(Li, Ta)-codoped w-AlN with Li on 8.33% and Ta on 8.33% of cation sites, zero stress, one Al40Li4Ta4N48 special quasirandom structure (SQS) by r²SCAN+rVV10 => ECN(Al) 3.9
ZB AlN containing 25% strontium and 25% germanium (cation basis), zero stress, one Al24Sr12Ge12N48 special quasirandom structure (SQS) by r²SCAN+rVV10 => ECN(Al) 3.7, mean bond length around Al 1.906 Å, ECN(Ge) 3.8, mean bond length around Ge 1.892 Å, ECN(Sr) 4.0, mean bond length around Sr 2.403 Å
B1-phase Al0.75Sc0.25N with Zn occupying 4.17% and Si occupying 4.17% of cation sites, zero stress, one Al32Sc12Si2Zn2N48 special quasirandom structure (SQS) by r²SCAN+rVV10 => ECN(Al) 5.8, mean bond length around Al 2.053 Å, ECN(Sc) 5.9, mean bond length around Sc 2.154 Å, ECN(Zn) 5.8, mean bond length around Zn 2.167 Å
rock salt AlN with As on 2.08% of the anion sites, Al48N47As cell at its equilibrium lattice parameters by r²SCAN+rVV10 => ECN(Al) 5.9, mean bond length around Al 2.028 Å, ECN(N) 5.9, mean bond length around N 2.026 Å, ECN(As) 6.0, mean bond length around As 2.229 Å
B1-phase AlN with In occupying 4.17% and La occupying 4.17% of cation sites, zero stress, one Al44In2La2N48 special quasirandom structure (SQS) by r²SCAN+rVV10 => ECN(Al) 5.7, mean bond length around Al 2.035 Å, ECN(La) 6.0, mean bond length around La 2.332 Å, ECN(In) 6.0, mean bond length around In 2.205 Å
layered hexagonal phase of AlN containing magnesium at 16.7% and titanium at 16.7% of the cation sites, constrained to stay flat, lattice-matched in plane to wurtzite (0001), biaxially strained by +3%, one SQS supercell (Al32Mg8Ti8N48) by r²SCAN+rVV10 => ECN(Al) 4.2, mean bond length around Al 1.914 Å, ECN(Mg) 4.6, mean bond length around Mg 2.042 Å, ECN(Ti) 4.4, mean bond length around Ti 1.950 Å
aluminum and phosphorus co-doped o-HfO2 (Pbcn), dopant contents 9.38% Al and 9.38% P of cation sites, zero stress, one Hf26Al3P3O64 special quasirandom structure (SQS) by r²SCAN+rVV10 => ECN(Al) 4.7, mean bond length around Al 1.876 Å, ECN(Hf) 5.9, mean bond length around Hf 2.086 Å, ECN(P) 5.5, mean bond length around P 1.704 Å
layered hexagonal (held flat) Al0.67Sc0.33N with Hf on 8.33% of the cation sites and C on 8.33% of the anion sites, stress-free, one quasi-random Al28Sc16Hf4C4N44 cell by r²SCAN+rVV10 => ECN(Al) 4.4, mean bond length around Al 1.986 Å, ECN(Sc) 4.8, mean bond length around Sc 2.126 Å, ECN(Hf) 4.8, mean bond length around Hf 2.112 Å